DFT results

Within HISS, arsenic substituting for a threefold-coordinated silicon atom bonded to three nitrogen atoms close to the interface of SiO₂ on Si₃N₄ (6.8 Å into the amorphous Si3N4 from interface 1) (remark: one site in one model; shallow levels aren't counted) is found to have a q(EF = E_VBM), a-Si₃N₄ of 2 e and a defect charge state with the Fermi level at the conduction band edge of amorphous Si₃N₄ of -2 e.